Simulation summary

compound & space group & case & theory & remark & result & measured \\
\hline
Zr$_{4}$C$_{2}$SbS & P-6m2, No. 187 & - & DFT-PBEsol & - & bulk modulus 162 GPa & - \\
MgAl$_{2}$SnO$_{6}$ & P-3m1, No. 164 & at 4.5 GPa & SCAN+rVV10 & - & onset of strong absorption (10 per μm) 5.505 eV; reflectance at 589 nm 9.122 %; refractive index at 589 nm 1.856; extinction coefficient at 589 nm 0.111; refractive index at 193 nm 1.996; extinction coefficient at 193 nm 0.316 & - \\
Hf$_{4}$PdPtNi$_{2}$Si$_{4}$ & Pm, No. 6 & - & MACE-MPA-0 (machine-learned potential) & - & energy of formation -0.80 eV/atom & - \\
NbIr & P4/mmm & +1% uniaxial strain along [001] & DFT (r2SCAN) & doubtful & energy relative to the unstrained cell 1.665 meV/atom & - \\
Ta$_{3}$TiMn$_{8}$Ga$_{4}$ & Pm-3m, No. 221 & - & rMS-RPBEl & doubtful: it includes the strain energy of another functional's geometry & energy of formation -0.22 eV/atom & - \\
Au4Sn3Sb & I4/mmm & - & SCAN & doubtful: it includes the strain energy of another functional's geometry & energy of formation -0.19 eV/atom & - \\
Ge$_{2}$Hg$_{2}$STe$_{3}$ & P4/mmm, No. 123 & on the lattice of Ge2Sn2STe3 & DFT (r2SCAN) & - & density of states within about 0.2 eV of the Fermi level 0.243 states/eV per atom & - \\
WMo2TiSe8 & P3m1 & - & vdW-DF2 & - & energy of formation -0.62 eV/atom & - \\
NiAg$_{5}$In$_{4}$ & C2/m, No. 12 & +2.4% biaxial strain in the (001) plane & HSEsol & - & volume 20.4 Å³/atom & - \\
wurtz-stannite Cu$_{2}$CdSiS$_{4}$ & - & at 5 GPa & GLLB-SC & - & calculated smallest direct gap 2.875 eV & Cu2CdSiS4 (orthorhombic, Pmn21) at ambient pressure: band gap 2.45 eV \\
MgMnCu$_{4}$Zn$_{2}$ & P4/mmm, No. 123 & -3% biaxial strain in the (100) plane & DFT-PBEsol & - & net moment 0.00 μB/atom & - \\
Ta$_{7}$Ag$_{6}$ & R-3m, No. 166 & - & N12 & - & energy of formation 0.48 eV/atom & - \\